{"compound": "Ti4Zn", "space_group": "I4/mmm", "method": "SevenNet-l3i5 (machine-learned potential)", "remark": "without LO-TO splitting", "ω_max(Γ) [cm^-1]": 200}